DFT results

α-cristobalite SiO2(101) slab bearing 4.9 single silanols (≡Si-OH) per square nanometer of surface, gain peak (mostly the umbrella of CH3 bonded to Ga) in the infrared difference spectrum (after less before, reacting groups only, field normal to the surface, 20 cm-1 line width) of the step Hf-O-H* + GaMe3 → Hf-O-GaMe2* + CH4 (earlier: HfCl4 binds at O-H and loses Cl as HCl, then H2O replaces the grafted group's Cl with OH, releasing HCl (three times)), A_cell = 1.6 nm² by r²SCAN+rVV10 (remark: such values missed their lab check in r2SCAN+rVV10; the product may have lower forms) => harmonic wavenumber 1217 1/cm